First-principles data

Q: What does r2SCAN meta-GGA give for AlIn2Sc (space group P4/mmm)?
A: The reflectance at 450 nm is 63 %, the reflectance at 550 nm is 71 %, the reflectance at 633 nm is 69 % and the reflectance at 650 nm is 68 %.

Task: estimate the r2SCAN meta-GGA result for Mo2Pd4Pt3 (space group P-1).
Answer: reflectance at 450 nm 70 %, reflectance at 550 nm 69 %, reflectance at 633 nm 69 % and reflectance at 650 nm 68 %

Task: estimate the r2SCAN meta-GGA result for BaGa2Ni2 (space group Fddd).
Answer: reflectance at 450 nm 42 %, reflectance at 550 nm 45 %, reflectance at 633 nm 53 % and reflectance at 650 nm 56 %

Task: estimate the r2SCAN meta-GGA result for LaPdSi2 (space group Cmcm).
Answer: reflectance at 450 nm 45 %, reflectance at 550 nm 49 %, reflectance at 633 nm 53 % and reflectance at 650 nm 53 %

Q: What does r2SCAN meta-GGA give for Al3Au8Y3 (space group C2/m)?
A: The reflectance at 450 nm is 53 %, the reflectance at 550 nm is 59 %, the reflectance at 633 nm is 66 % and the reflectance at 650 nm is 67 %.

Task: estimate the r2SCAN meta-GGA result for ZnGaAl2 (space group P4/mmm).
Answer: reflectance at 450 nm 90 %, reflectance at 550 nm 89 %, reflectance at 633 nm 85 % and reflectance at 650 nm 83 %

Q: What does r2SCAN meta-GGA give for AuCaGa2Ir (space group P4/nmm)?
A: The reflectance at 450 nm is 63 %, the reflectance at 550 nm is 62 %, the reflectance at 633 nm is 64 % and the reflectance at 650 nm is 65 %.

Q: What does r2SCAN meta-GGA give for CoCuGaSc (space group F-43m)?
A: The reflectance at 450 nm is 43 %, the reflectance at 550 nm is 44 %, the reflectance at 633 nm is 49 % and the reflectance at 650 nm is 49 %.

Task: estimate the r2SCAN+rVV10 result for BaAgZnBi2 (space group I-4m2).
Answer: reflectance at 450 nm 52 %, reflectance at 550 nm 46 %, reflectance at 633 nm 43 % and reflectance at 650 nm 42 %

Task: estimate the r2SCAN meta-GGA result for La2EuSi2 (space group P4/mbm).
Answer: reflectance at 450 nm 45 %, reflectance at 550 nm 46 %, reflectance at 633 nm 50 % and reflectance at 650 nm 50 %

Task: estimate the r2SCAN meta-GGA result for GaMg4Sn3 (space group Pmm2).
Answer: reflectance at 450 nm 70 %, reflectance at 550 nm 64 %, reflectance at 633 nm 58 % and reflectance at 650 nm 57 %

Q: What does r2SCAN meta-GGA give for As2BaPd4Sb (space group P4/mmm)?
A: The reflectance at 450 nm is 34 %, the reflectance at 550 nm is 47 %, the reflectance at 633 nm is 62 % and the reflectance at 650 nm is 63 %.

Task: estimate the r2SCAN meta-GGA result for LaNiIr (space group C2/m).
Answer: reflectance at 450 nm 55 %, reflectance at 550 nm 58 %, reflectance at 633 nm 58 % and reflectance at 650 nm 58 %

Task: estimate the r2SCAN meta-GGA result for In2Ni8P (space group P4/mmm).
Answer: reflectance at 450 nm 50 %, reflectance at 550 nm 60 %, reflectance at 633 nm 64 % and reflectance at 650 nm 65 %

Q: What does r2SCAN meta-GGA give for CaIn3Y2 (space group P4/mmm)?
A: The reflectance at 450 nm is 63 %, the reflectance at 550 nm is 63 %, the reflectance at 633 nm is 59 % and the reflectance at 650 nm is 58 %.

Q: What does r2SCAN meta-GGA give for Pd12Sc3Sn (space group P4/mmm)?
A: The reflectance at 450 nm is 67 %, the reflectance at 550 nm is 58 %, the reflectance at 633 nm is 52 % and the reflectance at 650 nm is 52 %.

Q: What does r2SCAN meta-GGA give for Ba2MgZn7 (space group P-4m2)?
A: The reflectance at 450 nm is 58 %, the reflectance at 550 nm is 55 %, the reflectance at 633 nm is 66 % and the reflectance at 650 nm is 66 %.

Task: estimate the r2SCAN meta-GGA result for BaN4Zr3 (space group P63/mmc).
Answer: reflectance at 450 nm 18 %, reflectance at 550 nm 10 %, reflectance at 633 nm 61 % and reflectance at 650 nm 66 %

Q: What does r2SCAN meta-GGA give for AgAl4Y2Zn3 (space group P-4m2)?
A: The reflectance at 450 nm is 55 %, the reflectance at 550 nm is 55 %, the reflectance at 633 nm is 54 % and the reflectance at 650 nm is 54 %.

Q: What does r2SCAN meta-GGA give for GeRhY (space group Pnma)?
A: The reflectance at 450 nm is 43 %, the reflectance at 550 nm is 47 %, the reflectance at 633 nm is 43 % and the reflectance at 650 nm is 42 %.

Q: What does r2SCAN meta-GGA give for As2BiZr5 (space group I4/mcm)?
A: The reflectance at 450 nm is 42 %, the reflectance at 550 nm is 45 %, the reflectance at 633 nm is 52 % and the reflectance at 650 nm is 53 %.

Q: What does r2SCAN+rVV10 give for SSeTeZr (space group P21/m)?
A: The reflectance at 450 nm is 41 %, the reflectance at 550 nm is 41 %, the reflectance at 633 nm is 42 % and the reflectance at 650 nm is 42 %.

Q: What does r2SCAN meta-GGA give for GaIn2Sr2 (space group C2/m)?
A: The reflectance at 450 nm is 57 %, the reflectance at 550 nm is 57 %, the reflectance at 633 nm is 55 % and the reflectance at 650 nm is 55 %.

Q: What does r2SCAN+rVV10 give for P4Sn3 (space group R-3m)?
A: The reflectance at 450 nm is 46 %, the reflectance at 550 nm is 46 %, the reflectance at 633 nm is 44 % and the reflectance at 650 nm is 45 %.